{"compound": "reduced-density amorphous InGaZnO4 (ρ = 4.75 g cm⁻³)", "system": "In atom (bonded to 5 O at 2.07 to 2.19 Å), defect-free, melt-quenched sample 3", "method": "LAK on r2SCAN geometries", "remark": "such values missed their lab check, which had only other elements; a learned potential made the glass", "C_Q(¹¹⁵In) [MHz]": 226}
{"compound": "low quartz (SiO2)", "system": "C_Si–Cu_i, charge 0, spin 1/2, about C2 symmetry, nucleus: Cu with 2 O at 1.78 Å and 1 C at 1.91 Å, part of the defect and with the most spin", "method": "r2SCAN on HSE06 geometries", "remark": "transition-metal guests' couplings missed their lab check; much of the isotropic part may be the PAW potential's error; the orbital term is left out, and may be large", "copper-63 isotropic hyperfine parameter [MHz]": -216}